Calculated properties

According to GGA-PBEsol, ScAlN2 (C2/m) has a calculated energy gap of 0.48 eV. At the GGA-PBEsol level, Hf2Ti5N7 (#71) ((001) in-plane biaxial strain of -3.6%) shows a calculated energy gap of 0.00 eV.